Simulation summary

Crystal; Symmetry; Method; Mixing enthalpy with respect to P63mc CdSe and P63mc CdS [meV/atom]
ordered CdSe0.5S0.5; Cm, monoclinic; Stillinger-Weber (force field); 5.616